{"compound": "amorphous InGaZnO4 (a-InGaZnO4)", "system": "O atom (bonded to 1 In, 1 Ga and 1 Zn; 2.79 Å from the defect) at an O vacancy holding two H (charge +2; as one H on metal and a hydroxyl; the missing O was bonded to 3 In and 1 Zn; nearest metals Zn at 1.7 Å, In at 2.2 Å, In at 2.3 Å, In at 2.5 Å and Zn at 3.0 Å)", "method": "LAK on r²SCAN geometries", "remark": "such values missed their lab check; a learned potential made the glass", "nuclear quadrupole coupling constant C_Q of ¹⁷O [MHz]": 3.57}